{"compound": "(110) Nb3N5 surface", "space_group": "Cmcm", "method": "r2SCAN", "surface energy [J m⁻²]": 1.05}
{"compound": "(010) CaLuAlO4 surface", "space_group": "Pnma", "method": "r2SCAN", "surface energy [J m⁻²]": 1.35}
{"compound": "(010) Zn4(NH2)2ClF5 surface", "space_group": "Pm", "method": "r2SCAN", "surface energy [J m⁻²]": 0.26}
{"compound": "(201) LaIrO3 surface", "space_group": "Pnma", "method": "r2SCAN", "surface energy [J m⁻²]": 1.40}
{"compound": "(10-14) CuBi2Sb2 surface", "space_group": "R-3m", "method": "r²SCAN+D4", "surface energy [J m⁻²]": 0.46}
{"compound": "(01-11) Ca9La2O12 surface", "space_group": "P-3m1", "method": "r2SCAN", "surface energy [J m⁻²]": 0.65}
{"compound": "CoOF", "space_group": "Pmn21", "system": "(010) surface", "method": "r²SCAN+U", "surface energy [J m⁻²]": 0.61}
{"compound": "(401) MnNi2 surface", "space_group": "C2/m", "method": "r2SCAN", "surface energy [J m⁻²]": 2.15}